Crystal & Symmetry & Functional & Bulk modulus [GPa] \\
\hline
Ca$_2$MgBiAs & Cmc2$_1$ & PBEsol & 41 \\